{"compound": "dimer-reconstructed Si(100)-(2×1) surface with each dimer atom capped by one H", "system": "etch step F2(g) → F (on a further Si) + F (on its neighbour Si), with the surface's Si-Si parted (the first reaction of F2 near the Si-Si dimer bond of (*Si)2(*SiH)SiH; doped with P; P in place of a subsurface Si, two bonds from the site), A = 1.18 nm² per surface cell", "method": "r2SCAN+rVV10", "remark": "the path was followed in a higher electronic state", "ZPE correction to the reaction energy (separated reactants → product) [eV]": 0.05}